{"compound": "Si4Ta3TiZr", "space_group": "P21", "method": "MACE-MPA-0 (machine-learned potential)", "formation enthalpy [eV per atom]": -0.72}